Simulation summary

Calculations on the aqueous cleavage of the Al-N bond of Al(OH)2(H2O)-NHAl(OH)2(H2O) (a cluster model of AlN) by H3PO4 (3 further explicit waters, etchant at 1 mol/L, a path on which the metal first binds the new group) with ωB97M-V/SMD//B3LYP-D4 (remark: this method missed its lab check; the metal has fewer neighbors than in many solids, so may react far more easily than its film; the metal may hold too few waters; ωB97M-V's barriers on metals are below measured ones; forms with a further bridge, which can be much lower, were left out) yield a Gibbs free energy of activation ΔG‡ at 25 °C for the greatest climb from the reactants or any previously reached minimum of 54.6 kJ mol⁻¹ and a common logarithm of the transition-state theory (TST) rate per bond per second in 1 molar etchant at 25 °C of 3.2.
With r2SCAN-D4/SMD//B3LYP-D4, we obtain for Si(OH)-Si bond cleavage on model Si(100) (under the dimer of a Si9 cage, H caps, etchant: OH⁻, solvent: water) (1 M etchant, 3 more waters treated explicitly, associative channel) (remark: this method missed its lab check) a Gibbs free energy of activation ΔG‡ at 25 °C for the greatest climb from the reactants or any previously reached minimum of 57.0 kJ mol⁻¹ and a common logarithm of the transition-state theory (TST) rate per bond per second in 1 molar etchant at 25 °C of 2.8.
Calculations on the aqueous silicon nitride etch step in which water breaks the Si-N bond of the model cluster Si(NHSiH₃)₂F-NHSiH₃ with the help of ethylene diamine (3 additional H2O treated explicitly, etchant at 1 mol dm⁻³, associative route as a second alternative to the lowest found) with r2SCAN-D4/SMD//B3LYP-D4 (remark: this method missed its lab check; ωB97M-V's Si-N barriers are far below those from measured etch rates) yield a Gibbs free energy of activation ΔG‡ at 25 °C for the greatest climb from the reactants or any previously reached minimum of 45.5 kJ mol⁻¹.
Calculations on the aqueous cleavage of the Si-O bond of C8H24O4Si4 (SMILES C[Si]1(C)O[Si](C)(C)O[Si:1](C)(C)[O:2][Si](C)(C)O1, between its mapped atoms) by OH⁻ (1 M etchant, 3 more waters treated explicitly, associative channel) with PBE0-D3(BJ)/SMD//B3LYP-D4 (remark: this method missed its lab check) yield a Gibbs free energy of activation ΔG‡ at 25 °C for the greatest climb from the reactants or any previously reached minimum of 94.8 kJ mol⁻¹ and a common logarithm of the transition-state theory (TST) rate per bond per second in 1 molar etchant at 25 °C of -3.8.
With DLPNO-CCSD(T)/CBS//B3LYP-D4 plus ωB97M-V/SMD solvation, we obtain for the aqueous-phase scission of the Si-C linkage by F⁻ in the SiF₃-CH₃ cluster representing a low-κ organosilicate dielectric (extra explicit waters: 2, etchant: 1 M, mechanism: associative, path: alternative to the lowest found) (remark: this method missed its lab check; rough, as a constrained structure stands in for a saddle) a Gibbs free energy of activation ΔG‡ at 25 °C for the greatest climb from the reactants or any previously reached minimum of 139.5 kJ mol⁻¹.
With ωB97M-V/C-PCM//B3LYP-D4, we obtain for aqueous-phase silicon–oxygen bond cleavage by HF₂⁻ in hydrogen silsesquioxane modeled as the SiH₂(OSiH₃)–OSiH₃ cluster (1 M etchant, 3 more waters treated explicitly, associative channel) (remark: this method missed its lab check) a Gibbs free energy of activation ΔG‡ at 25 °C for the greatest climb from the reactants or any previously reached minimum of 47.5 kJ mol⁻¹ and a common logarithm of the transition-state theory (TST) rate per bond per second in 1 molar etchant at 25 °C of 4.5.
With PBE0-D3(BJ)/SMD//B3LYP-D4, we obtain for the aqueous cleavage of the Si-O bond of Si(OSiH3)F2-OSiH3 (a cluster model of SiO2) by NH2OH (by its O) (3 further explicit waters, etchant at 1 mol/L, associative path) (remark: this method missed its lab check) a free energy of activation ΔG_act (25 °C, max. rise from reactants or any prior minimum, even off-path) of 51.9 kJ mol⁻¹ and a common logarithm of the transition-state theory (TST) rate per bond per second in 1 molar etchant at 25 °C of 3.7.
Calculations on the reaction in water of the H₂F₃⁻ anion with the silicon nitride model compound Si(NH₂)₃-N(SiH₃)₂ to break the Si–N bond (1 M etchant, 3 more waters treated explicitly, associative channel) with ωB97M-V/C-PCM//B3LYP-D4 (remark: this method missed its lab check; probably overstates the barrier, as another protonated group would leave first; ωB97M-V's Si-N barriers are far below those from measured etch rates) yield a free energy of activation ΔG_act (25 °C, max. rise from reactants or any prior minimum, even off-path) of 82.3 kJ mol⁻¹ and a common logarithm of the transition-state theory (TST) rate per bond per second in 1 molar etchant at 25 °C of -1.6.
With r2SCAN-D4/SMD//B3LYP-D4, we obtain for OH⁻-mediated Si–O bond scission in aqueous Si(OH)₃-OZr(OH)₃ (a molecular model of zirconium silicate) (extra explicit waters: 3, etchant: 1 M, mechanism: associative, path: alternative to the lowest found) (remark: this method missed its lab check; the metal has fewer neighbors than in many solids, so may react far more easily than its film; the metal may hold too few waters; forms with a further bridge, which can be much lower, were left out) a Gibbs free energy of activation ΔG‡ at 25 °C for the greatest climb from the reactants or any previously reached minimum of 79.1 kJ mol⁻¹.
With LC-ωPBE-D3(BJ)/SMD//B3LYP-D4, we obtain for the aqueous-phase reaction in which the HO₂⁻ anion oxidizes the Si-H bond of a SiH(SiH₃)₂-H cluster used to model silicon (stepwise oxidation mechanism, 3 additional explicit waters, etchant concentration 1 mol/L) (remark: this method missed its lab check) a Gibbs free energy of activation ΔG‡ at 25 °C for the greatest climb from the reactants or any previously reached minimum of 107.8 kJ mol⁻¹ and a common logarithm of the transition-state theory (TST) rate per bond per second in 1 molar etchant at 25 °C of -6.1.
With ωB97M-V/C-PCM//B3LYP-D4, we obtain for NH₃-promoted Si–N hydrolysis of the silicon nitride model cluster SiF₃-NHSiH₃ in water (1 M etchant, 3 more waters treated explicitly, associative channel) (remark: this method missed its lab check; ωB97M-V's Si-N barriers are far below those from measured etch rates) a Gibbs free energy of activation ΔG‡ at 25 °C for the greatest climb from the reactants or any previously reached minimum of 33.3 kJ mol⁻¹ and a common logarithm of the transition-state theory (TST) rate per bond per second in 1 molar etchant at 25 °C of 7.0.
Calculations on the aqueous cleavage of the Sn-O bond of Sn(OH)3-OGa(OH)2(H2O) (a cluster model of an oxide of In, Ga, Zn or Sn, such as IGZO or ITO) by water (3 extra explicit H2O, pure water, hydrolysis reaction) with ωB97M-V/SMD//B3LYP-D4 (remark: this method missed its lab check; the metal has fewer neighbors than in many solids, so may react far more easily than its film; the metal may hold too few waters; ωB97M-V's barriers on metals are below measured ones; forms with a further bridge, which can be much lower, were left out) yield a Gibbs free energy of activation ΔG‡ at 25 °C for the greatest climb from the reactants or any previously reached minimum of 45.7 kJ mol⁻¹ and a base-10 logarithm of the per-bond Eyring rate (s⁻¹) in neat water at 25 °C of 4.8.
Calculations on Ge cluster model GeH₂F-GeH₃ undergoing Ge-Ge oxidation by peroxyacetic acid in water (stepwise oxidation mechanism, 3 additional explicit waters, etchant concentration 1 mol/L) with ωB97M-V/SMD//B3LYP-D4 (remark: this method missed its lab check; probably too high, as this functional overestimates saddles with a long O-O bond; ωB97M-V's barriers for Ge and SiGe are far above those from measured etch rates) yield a Gibbs free energy of activation ΔG‡ at 25 °C for the greatest climb from the reactants or any previously reached minimum of 127.5 kJ mol⁻¹, a common logarithm of the transition-state theory (TST) rate per bond per second in 1 molar etchant at 25 °C of -9.5 and a log k2 (Eyring, per bond, k2 in M⁻¹ s⁻¹, 25 °C, infinite dilution) of -9.5.
Calculations on hydrolytic cleavage of the silicon–oxygen bond of the SiO₂ model compound Si(OSiH₃)F₂-OSiH₃ facilitated by aqueous HF (1 M etchant, 3 more waters treated explicitly, associative channel) with LC-ωPBE-D3(BJ)/SMD//B3LYP-D4 (remark: this method missed its lab check) yield a Gibbs free energy of activation ΔG‡ at 25 °C for the greatest climb from the reactants or any previously reached minimum of 61.4 kJ mol⁻¹ and a common logarithm of the transition-state theory (TST) rate per bond per second in 1 molar etchant at 25 °C of 2.0.
Calculations on the aqueous cleavage of the Si-O bond of Si(OSiH3)F2-OSiH3 (a cluster model of SiO2) by OH⁻ with N(CH3)4⁺ (3 further explicit waters, etchant at 1 mol/L, its parts already together, an alternative to the lowest path found, associative path) with PBE0-D3(BJ)/SMD//B3LYP-D4 (remark: this method missed its lab check) yield a Gibbs free energy of activation ΔG‡ at 25 °C for the greatest climb from the reactants or any previously reached minimum of 58.1 kJ mol⁻¹.
With LC-ωPBE-D3(BJ)/SMD//B3LYP-D4, we obtain for the reaction in which H₂O₂ oxidizes the Si-Si bond of the silicon model cluster SiH₂(OH)-SiF₃ in water (stepwise oxidation mechanism, 3 additional explicit waters, etchant concentration 1 mol/L) (remark: this method missed its lab check) a Gibbs free energy of activation ΔG‡ at 25 °C for the greatest climb from the reactants or any previously reached minimum of 67.0 kJ mol⁻¹ and a common logarithm of the transition-state theory (TST) rate per bond per second in 1 molar etchant at 25 °C of 1.1.
Calculations on HF attack on a B(OH)₂-NHSiH₃ cluster representing SiBN with B–N bond rupture in aqueous medium (extra explicit waters: 3, etchant: 1 M, mechanism: associative, path: alternative to the lowest found) with ωB97M-V/C-PCM//B3LYP-D4 (remark: this method missed its lab check) yield a Gibbs free energy of activation ΔG‡ at 25 °C for the greatest climb from the reactants or any previously reached minimum of 84.7 kJ mol⁻¹.
Calculations on the aqueous cleavage of the Si-H bond of Si(OSiH3)3-H (a cluster model of silicon's native oxide) by HF2⁻ with NH4⁺ (3 extra explicit H2O, [preassociated etchant] = 1 M, associative mechanism) with LC-ωPBE-D3(BJ)/SMD//B3LYP-D4 (remark: this method missed its lab check) yield a Gibbs free energy of activation ΔG‡ at 25 °C for the greatest climb from the reactants or any previously reached minimum of 81.2 kJ mol⁻¹ and a log₁₀(k_TST/s⁻¹) per bond (25 °C, [preassociated etchant] = 1 M) of -1.4.
Calculations on the aqueous oxidation of the Si-H bond of Si-H at a corner of a ten-atom cage cut from silicon and capped with H, as on a (111) face (a cluster model of silicon) by H2O2 (stepwise oxidation mechanism, 3 additional explicit waters, etchant concentration 1 mol/L) with r2SCAN-D4/SMD//B3LYP-D4 (remark: this method missed its lab check) yield a Gibbs free energy of activation ΔG‡ at 25 °C for the greatest climb from the reactants or any previously reached minimum of 102.8 kJ mol⁻¹ and a common logarithm of the transition-state theory (TST) rate per bond per second in 1 molar etchant at 25 °C of -5.2.
Calculations on H₃O⁺-assisted hydrolysis of Si(NH₂)₃–N(CH₃)SiH₃ (a cluster mimicking SiCN) at the Si–N bond in water (1 M etchant, 3 more waters treated explicitly, associative channel) with PBE0-D3(BJ)/SMD//B3LYP-D4 (remark: this method missed its lab check; probably overstates the barrier, as another protonated group would leave first; ωB97M-V's Si-N barriers are far below those from measured etch rates) yield a Gibbs free energy of activation ΔG‡ at 25 °C for the greatest climb from the reactants or any previously reached minimum of 66.0 kJ mol⁻¹ and a common logarithm of the transition-state theory (TST) rate per bond per second in 1 molar etchant at 25 °C of 1.2.
Calculations on the aqueous reaction in which H₂O₂ oxidizes the germanium cluster model GeH(GeH₃)₂-H at its Ge–H bond (+6 explicit H2O, 1 M etchant, 1-step oxidation) with LC-ωPBE-D3(BJ)/SMD//B3LYP-D4 (remark: this method missed its lab check; B3LYP-D4 and ωB97M-V disagree, so the saddle may be misplaced; ωB97M-V's barriers for Ge and SiGe are far above those from measured etch rates) yield a Gibbs free energy of activation ΔG‡ at 25 °C for the greatest climb from the reactants or any previously reached minimum of 181.7 kJ mol⁻¹ and a common logarithm of the transition-state theory (TST) rate per bond per second in 1 molar etchant at 25 °C of -19.0.
With ωB97M-V/C-PCM//B3LYP-D4, we obtain for Si–N bond cleavage by H₃PO₄ together with H₃O⁺ in the silicon nitride cluster model Si(OH)₃-N(SiH₃)₂ in aqueous solution (3 extra explicit H2O, [preassociated etchant] = 1 M, associative mechanism) (remark: this method missed its lab check; ωB97M-V's Si-N barriers are far below those from measured etch rates) a Gibbs free energy of activation ΔG‡ at 25 °C for the greatest climb from the reactants or any previously reached minimum of 41.4 kJ mol⁻¹ and a log₁₀(k_TST/s⁻¹) per bond (25 °C, [preassociated etchant] = 1 M) of 5.5.
With PBE0-D3(BJ)/SMD//B3LYP-D4, we obtain for OH⁻-mediated Si–O bond scission in aqueous Si(OH)₃-OTi(OH)₃ (a molecular model of titanium silicate) (1 M etchant, 3 more waters treated explicitly, associative channel) (remark: this method missed its lab check; the metal has fewer neighbors than in many solids, so may react far more easily than its film; the metal may hold too few waters; forms with a further bridge, which can be much lower, were left out) a Gibbs free energy of activation ΔG‡ at 25 °C for the greatest climb from the reactants or any previously reached minimum of 79.1 kJ mol⁻¹ and a common logarithm of the transition-state theory (TST) rate per bond per second in 1 molar etchant at 25 °C of -1.1.
With LC-ωPBE-D3(BJ)/SMD//B3LYP-D4, we obtain for Ge–O bond cleavage in GeF₃-OGe(OH)₃ (a cluster model of GeO₂) by HF together with H₃O⁺ in aqueous solution (3 extra explicit H2O, [preassociated etchant] = 1 M, associative mechanism) (remark: this method missed its lab check) a Gibbs free energy of activation ΔG‡ at 25 °C for the greatest climb from the reactants or any previously reached minimum of 42.1 kJ mol⁻¹ and a log₁₀(k_TST/s⁻¹) per bond (25 °C, [preassociated etchant] = 1 M) of 5.4.